- MgVPBr (space group Pmm2, orthorhombic): PBEsol ΔH<sub>f</sub> -0.30 eV/atom
- DyPdBi (space group F-43m, cubic): SevenNet-l3i5 (machine-learned potential) (remark: not the ground state) ΔH<sub>f</sub> -0.94 eV/atom
- Ti<sub>2</sub>RhAl (space group P4/mmm, tetragonal): MACE-MPA-0 (machine-learned potential) (remark: doubtful: it relaxed to a cell whose proportions differ from the given one's by over 8%) ΔH<sub>f</sub> -0.58 eV/atom
- SrCaO<sub>2</sub> (space group P-6m2, hexagonal): PBEsol ΔH<sub>f</sub> -2.82 eV/atom
- SrHg4S5 (space group R-3m): PET-OMAD-S (machine-learned potential) ΔH<sub>f</sub> -0.46 eV/atom
- HfGeO<sub>4</sub> (space group P4/mmm, tetragonal): WC ΔH<sub>f</sub> -2.19 eV/atom
- FeCo<sub>2</sub>Ni (space group P-6m2, hexagonal): WC (remark: doubtful: it includes the strain energy of another functional's geometry) ΔH<sub>f</sub> 0.04 eV/atom
- Hf<sub>2</sub>MoSi<sub>6</sub> (space group I4/mmm, tetragonal): MACE-MPA-0 (machine-learned potential) ΔH<sub>f</sub> -0.41 eV/atom